DFT results

formula & symmetry & system & method & resistivity times mean free path, ρλ (in the basal plane) [10⁻¹⁶ Ω m²] & resistivity times mean free path, ρλ (along c) [10⁻¹⁶ Ω m²] \\
\hline
SrCa$_{2}$Cu & P4mm, no. 99 & lattice fixed to that of SrCa$_{2}$Au & DFT-r2SCAN & 19.68 & 20.13 \\